Crystal  Case  Functional  Remark  Result
gaseous VCl3(NHMe)  name: trichloro(methylamido)vanadium  binary-encounter-Bethe (BEB) theory on G0W0 levels//ωB97X-D3(BJ)  not checked against measurements  peak total electron-impact ionization cross section 19.2 Å²; electron energy at the peak of the ionization cross section 73 eV
gaseous OsH  name: osmium monohydride  binary-encounter-Bethe (BEB) theory on G0W0 levels//ωB97X-D3(BJ)  not checked against measurements  peak total electron-impact ionization cross section 8.09 Å²; electron energy at the peak of the ionization cross section 60 eV
gaseous GeMe3(NCO)  name: (isocyanato)trimethylgermane  binary-encounter-Bethe (BEB) theory on G0W0 levels//ωB97X-D3(BJ)  this method missed its lab check  peak total electron-impact ionization cross section 17.4 Å²
gaseous [MgF2]2  name: magnesium difluoride dimer  binary-encounter-Bethe (BEB) theory on Hartree-Fock orbitals with an ωB97M-V threshold  this method missed its lab check; its ionization threshold is unsure  peak total electron-impact ionization cross section 7.92 Å²
gaseous AlMe3(NCMe)  name: (acetonitrile)trimethylaluminium  binary-encounter-Bethe (BEB) theory on Hartree-Fock orbitals with an ωB97M-V threshold  this method missed its lab check  peak total electron-impact ionization cross section 19.1 Å²
gaseous Ti(NMe2)3(O2CH)  name: tris(dimethylamido)(formato)titanium  binary-encounter-Bethe (BEB) theory on Hartree-Fock orbitals with an ωB97M-V threshold  not checked against measurements  peak total electron-impact ionization cross section 30.6 Å²; electron energy at the peak of the ionization cross section 80 eV
gaseous CHCl2Br  name: bromodichloromethane  binary-encounter-Bethe (BEB) theory on Hartree-Fock orbitals with an ωB97M-V threshold  this method missed its lab check  peak total electron-impact ionization cross section 11.9 Å²
gaseous AlPhCl2  name: dichloro(phenyl)aluminium  binary-encounter-Bethe (BEB) theory on G0W0 levels//ωB97X-D3(BJ)  this method missed its lab check  peak total electron-impact ionization cross section 23.2 Å²
gaseous GaH3  name: gallium trihydride  binary-encounter-Bethe (BEB) theory on G0W0 levels//ωB97X-D3(BJ)  this method missed its lab check  peak total electron-impact ionization cross section 4.57 Å²
gaseous Fe(CO)4(PMe3)  name: tetracarbonyl(trimethylphosphine)iron  binary-encounter-Bethe (BEB) theory on G0W0 levels//ωB97X-D3(BJ)  not checked against measurements  peak total electron-impact ionization cross section 28.9 Å²; electron energy at the peak of the ionization cross section 86 eV
gaseous BMe3(NH3)  name: amminetrimethylboron  binary-encounter-Bethe (BEB) theory on Hartree-Fock orbitals with an ωB97M-V threshold  this method missed its lab check  peak total electron-impact ionization cross section 14.8 Å²
gaseous SiCl(OMe)2  name: chlorodimethoxosilicon  binary-encounter-Bethe (BEB) theory on G0W0 levels//ωB97X-D3(BJ)  this method missed its lab check  peak total electron-impact ionization cross section 15.6 Å²
gaseous MgH(NH2)  name: amidohydridomagnesium  binary-encounter-Bethe (BEB) theory on Hartree-Fock orbitals with an ωB97M-V threshold  this method missed its lab check  peak total electron-impact ionization cross section 6.28 Å²
gaseous Ir(acac)3  name: tris(acetylacetonato)iridium  binary-encounter-Bethe (BEB) theory on G0W0 levels//ωB97X-D3(BJ)  not checked against measurements  peak total electron-impact ionization cross section 57.7 Å²; electron energy at the peak of the ionization cross section 77 eV
gaseous RhCp(OH2)  name: aqua(cyclopentadienyl)rhodium  binary-encounter-Bethe (BEB) theory on G0W0 levels//ωB97X-D3(BJ)  not checked against measurements  peak total electron-impact ionization cross section 24.6 Å²; electron energy at the peak of the ionization cross section 70 eV
gaseous CrO2(OH)(OtBu)  name: (tert-butoxo)(hydroxo)dioxochromium  binary-encounter-Bethe (BEB) theory on G0W0 levels//ωB97X-D3(BJ)  not checked against measurements  peak total electron-impact ionization cross section 21.1 Å²; electron energy at the peak of the ionization cross section 87 eV
gaseous Zn(OH)(dmap)  name: (1-dimethylamino-2-propoxo)(hydroxo)zinc  binary-encounter-Bethe (BEB) theory on G0W0 levels//ωB97X-D3(BJ)  this method missed its lab check  peak total electron-impact ionization cross section 22.4 Å²
gaseous PbS  name: lead monosulfide  binary-encounter-Bethe (BEB) theory on Hartree-Fock orbitals with an ωB97M-V threshold  this method missed its lab check; too low, as an outer core shell is left out  peak total electron-impact ionization cross section 9.34 Å²
gaseous GaFBr2  name: dibromofluorogallium  binary-encounter-Bethe (BEB) theory on Hartree-Fock orbitals with an ωB97M-V threshold  this method missed its lab check  peak total electron-impact ionization cross section 10.5 Å²
gaseous Si(OMe)2(OiPr)  name: isopropoxodimethoxosilicon  binary-encounter-Bethe (BEB) theory on G0W0 levels//ωB97X-D3(BJ)  this method missed its lab check  peak total electron-impact ionization cross section 23.0 Å²
gaseous In(EtCp)Me2  name: (ethylcyclopentadienyl)dimethylindium  binary-encounter-Bethe (BEB) theory on G0W0 levels//ωB97X-D3(BJ)  this method missed its lab check  peak total electron-impact ionization cross section 29.9 Å²
gaseous ZrOF  name: fluorooxozirconium  binary-encounter-Bethe (BEB) theory on G0W0 levels//ωB97X-D3(BJ)  not checked against measurements  peak total electron-impact ionization cross section 7.91 Å²; electron energy at the peak of the ionization cross section 83 eV
gaseous Ge(OEt)3  name: triethoxogermanium  binary-encounter-Bethe (BEB) theory on Hartree-Fock orbitals with an ωB97M-V threshold  this method missed its lab check  peak total electron-impact ionization cross section 22.9 Å²
gaseous Al(iPr)2  name: diisopropylaluminium  binary-encounter-Bethe (BEB) theory on Hartree-Fock orbitals with an ωB97M-V threshold  this method missed its lab check  peak total electron-impact ionization cross section 20.1 Å²
gaseous SiH3(NCO)  name: (isocyanato)silane  binary-encounter-Bethe (BEB) theory on Hartree-Fock orbitals with an ωB97M-V threshold  this method missed its lab check  peak total electron-impact ionization cross section 8.05 Å²
gaseous Mg(OEt)2  name: diethoxomagnesium  binary-encounter-Bethe (BEB) theory on Hartree-Fock orbitals with an ωB97M-V threshold  this method missed its lab check  peak total electron-impact ionization cross section 16.9 Å²
gaseous Ga(CH2tBu)Cl2  name: dichloro(neopentyl)gallium  binary-encounter-Bethe (BEB) theory on G0W0 levels//ωB97X-D3(BJ)  this method missed its lab check  peak total electron-impact ionization cross section 23.6 Å²
gaseous ZrCl3(Me-amd)  name: trichloro(N,N'-dimethylacetamidinato)zirconium  binary-encounter-Bethe (BEB) theory on G0W0 levels//ωB97X-D3(BJ)  not checked against measurements  peak total electron-impact ionization cross section 29.9 Å²; electron energy at the peak of the ionization cross section 72 eV
gaseous AsF2  name: arsenic difluoride  binary-encounter-Bethe (BEB) theory on Hartree-Fock orbitals with an ωB97M-V threshold  this method missed its lab check  peak total electron-impact ionization cross section 4.95 Å²
gaseous BCl(NMe2)  name: chloro(dimethylamido)boron  binary-encounter-Bethe (BEB) theory on Hartree-Fock orbitals with an ωB97M-V threshold  this method missed its lab check  peak total electron-impact ionization cross section 12.3 Å²
gaseous SbCl2(NiPr2)  name: dichloro(diisopropylamido)antimony  binary-encounter-Bethe (BEB) theory on Hartree-Fock orbitals with an ωB97M-V threshold  this method missed its lab check  peak total electron-impact ionization cross section 27.6 Å²
gaseous Hf(SH)  name: (sulfanyl)hafnium  binary-encounter-Bethe (BEB) theory on G0W0 levels//ωB97X-D3(BJ)  not checked against measurements  peak total electron-impact ionization cross section 11.4 Å²; electron energy at the peak of the ionization cross section 50 eV